DFT results

Task: estimate the r2SCAN+rVV10 result for an α-In2Se3-type monolayer of Al2O3 (uniform polarization reversal at fixed lattice, starting with the fourfold metal below and sixfold above, s is the path length over all atoms) (remark: not checked against measurements).
Answer: middle anion height relative to the mean metal height, up positive, at s = 0.26 Å 0.20 angstrom, middle anion height relative to the mean metal height, up positive, at s = 0.55 Å 0.18 angstrom, middle anion height relative to the mean metal height, up positive, at s = 0.83 Å 0.15 angstrom, middle anion height relative to the mean metal height, up positive, at s = 1.04 Å 0.11 angstrom, middle anion height relative to the mean metal height, up positive, at s = 1.38 Å 0.05 angstrom and middle anion height relative to the mean metal height, up positive, at s = 1.66 Å 0.01 angstrom